Simulation summary

r2SCAN+rVV10//rev-vdW-DF2 gives the reaction AlBrCl3* → AlBrCl2* + Cl* on Al/Sc-terminated Al3Sc(111) (remark: this method puts whole depositions too far uphill) a reaction energy relative to isolated adsorbed species, without coadsorbate interactions of -0.73 eV.
LAK on r2SCAN geometries gives a Ga atom (bonded to 4 O at 1.84 to 1.90 Å) in InGaZnO$_4$ (amorphous, low density, 4.75 g/cm³) (defect-free, quenched sample 5) (remark: such values missed their lab check; a learned potential made the glass) a C_Q(⁷¹Ga) of 22.5 MHz.